{"compound": "Ti2MoN3", "space_group": "P-3m1", "method": "SevenNet-0 (machine-learned potential)", "lowest optical phonon frequency at Γ (imaginary shown as negative) [1/cm]": 96.91}
{"compound": "MgHg3Se4", "space_group": "Pm", "method": "PBE", "remark": "doubtful: it includes the strain energy of another functional's geometry", "formation energy [eV atom⁻¹]": -0.44}
{"compound": "SrLa2SnO6", "space_group": "R32", "method": "MACE-MPA-0 (machine-learned potential)", "formation energy [eV atom⁻¹]": -2.71}
{"compound": "GaTaC2", "space_group": "P63mc", "system": "lattice fixed to that of GaVC2", "method": "revPBE", "computed smallest valence-to-conduction band gap at the same k-point [eV]": 1.160}